monoclinic ScAl5N6 in Cm by GGA-PBEsol → lattice constant a 11.46 Å, lattice constant b 3.173 Å, lattice constant c 7.481 Å